Computed values

HgAuMn in P4/nmm, No. 129 by r2SCAN -> net spin moment 1.5 μB/atom